Computed values

[LDA] Pd5Al3 (Pbam), Sn substituting for Al (8-fold site), 1 in 12 (remark: doubtful: it includes the strain energy of another functional's geometry): energy of substitution = 1.59 eV
[PET-OMAD-S (machine-learned potential)] Cr3Si-type Nb3Pt, Zr on the Pt site, 1 of 8 replaced: energy of substitution = 2.07 eV
[optB88-vdW] tetragonal HgAt2 (P42/nmc, #137), Cu on the Hg site, 1 of 8 replaced (remark: doubtful: it includes the strain energy of another functional's geometry): energy of substitution = 0.74 eV
[MS1] BiAsSe (Pnma), Te substituting for As, 1 in 8 (remark: doubtful: it includes the strain energy of another functional's geometry): energy of substitution = 0.09 eV
[r²SCAN] CeNi2Al3 (P6/mmm), Sr substituting for Ce, 1 in 6: energy of substitution = 1.46 eV
[r²SCAN+rVV10] ThIrAl (P31m), Ru substituting for Ir (next to 3 Al and 6 Th), 1 in 9: energy of substitution = 0.99 eV
[HSE] tetragonal La2AsSe (I41/amd, #141), Sb on the As site, 1 of 8 replaced: energy of substitution = 0.88 eV
[SevenNet-0 (machine-learned potential)] monoclinic RbBS3 (P21/c, #14), K on the Rb site, 1 of 8 replaced: energy of substitution = 0.08 eV
[MACE-MPA-0 (machine-learned potential)] orthorhombic Ba2AuAg3Sn4 (C222, #21), K on the Ba site, 1 of 6 replaced: energy of substitution = 1.47 eV
[PET-MAD-S 1.6 (machine-learned potential)] orthorhombic Y4AsSe3 (Cmmm, #65), Te on the Se site (site 1 of 2), 1 of 12 replaced: energy of substitution = 1.06 eV
[OFR2] anti-CdI2-type dititanium oxide, As on the Ti site, 1 of 18 replaced (remark: doubtful: it includes the strain energy of another functional's geometry): energy of substitution = 1.10 eV
[HSE] L21 TiCu2Al, Ta on the Cu site, 1 of 16 replaced (remark: doubtful: it includes the strain energy of another functional's geometry): energy of substitution = 1.37 eV